Computed values

When trigonal LaBi₂O₆ [P3̄1m] is calculated with DFT-r2SCAN, the formation energy is -1.70 eV per atom.
When Na2NpF6 [C2] is calculated with DFT-r2SCAN, the formation energy is -3.60 eV per atom.
When monoclinic Rb₂KPuF₆ [P2₁/c] is calculated with DFT-r2SCAN, the formation energy is -3.41 eV per atom.
When RbAsP2O8 [P-3] is calculated with DFT-r2SCAN, the formation energy is -2.06 eV per atom.
We ran DFT-r2SCAN on cubic Rb₄CoH₆ [Im3̄m] and found that its formation energy is -0.19 eV per atom.
When tetragonal UCuPN [P4/nmm] is calculated with DFT-r2SCAN, the formation energy is -1.15 eV per atom.
We ran DFT-r2SCAN on LaMgZn2Al [I-4m2] and found that its formation energy is -0.38 eV per atom.
When monoclinic MgHfZr₂N₄ [P2/m] is calculated with DFT-r2SCAN, the formation energy is -1.78 eV per atom.
When tetragonal ordered Ca₄Sb₂.₅P₀.₅ [I4̄] is calculated with r2SCAN+rVV10, the formation energy is -1.19 eV per atom.
When tetragonal TiNi₂Ir [P4/mmm] is calculated with DFT-r2SCAN, the formation energy is -0.59 eV per atom.
When hexagonal FrNbSe₃ [P6₃mc] is calculated with r2SCAN+rVV10, the formation energy is -1.13 eV per atom.
We ran DFT-r2SCAN on tetragonal Sr₂CuAu₄Al₃ [P4̄m2] and found that its formation energy is -0.60 eV per atom.
We ran r2SCAN+U on Tl2Pu2Br7 [Cmmm] and found that its formation energy is -1.62 eV per atom.
We ran r2SCAN+rVV10 on triclinic CsAgBr₆ [P1̄] and found that its formation energy is -0.63 eV per atom.
When triclinic C₁₀H₈Cl₄CuN₂ [P1̄] is calculated with r2SCAN+rVV10, the formation energy is -0.14 eV per atom.
When tetragonal Cr₃Ni₁₂In [P4/mmm] is calculated with DFT-r2SCAN, the formation energy is 0.01 eV per atom.
We ran DFT-r2SCAN on Y3Mg3PdCu2 [P-62m] and found that its formation energy is -0.35 eV per atom.
We ran r2SCAN+rVV10 on BaCaMgSbP [Cmc21] and found that its formation energy is -1.20 eV per atom.
When monoclinic Cs₂NiVS₄ [C2/c] is calculated with r2SCAN+rVV10, the formation energy is -1.24 eV per atom.
We ran DFT-r2SCAN on monoclinic AgZnIn₃ [P2₁/m] and found that its formation energy is 0.06 eV per atom.
When orthorhombic CmTeI [Pmmn] is calculated with r2SCAN+rVV10, the formation energy is -1.53 eV per atom.
When Y2PdPtIn4 [Amm2] is calculated with DFT-r2SCAN, the formation energy is -0.82 eV per atom.
When C4H10CuN2O4 [C2/m] is calculated with r2SCAN+rVV10, the formation energy is -0.59 eV per atom.
When rhombohedral La₄MgIn₂ [R3̄m] is calculated with DFT-r2SCAN, the formation energy is -0.38 eV per atom.
When monoclinic LiCeCuS₃ [P2₁/m] is calculated with DFT-r2SCAN, the formation energy is -1.47 eV per atom.
When monoclinic NaPdF₃ [P2₁/m] is calculated with DFT-r2SCAN, the formation energy is -2.04 eV per atom.
We ran DFT-r2SCAN on orthorhombic WPt [Pmma] and found that its formation energy is -0.24 eV per atom.
We ran DFT-r2SCAN on trigonal CaVAsO₆ [P3̄1c] and found that its formation energy is -2.31 eV per atom.
We ran DFT-r2SCAN on rhombohedral PbRe₂O₆ [R3̄m] and found that its formation energy is -1.63 eV per atom.
We ran r2SCAN+U on BaAgCu2F8 [I-4] and found that its formation energy is -2.22 eV per atom.
When Cs2PbTa6Cl18 [R-3] is calculated with DFT-r2SCAN, the formation energy is -1.66 eV per atom.
When Cs3Yb(SO4)3 [Cc] is calculated with DFT-r2SCAN, the formation energy is -2.12 eV per atom.